Simulation summary

Calculations on N substituting for O (site 2 of 4) in orthorhombic ordered Mg0.5Cd0.5SO4 (Amm2) (6.25% N-doped) with r²SCAN yield a length of lattice vector a of 6.673 angstrom, a lattice parameter b of 6.674 angstrom, a c lattice constant of 6.261 angstrom, a ⟨d_NN⟩ at the dopant site of 1.585 angstrom and a change in cell volume per atom of -1.121 %.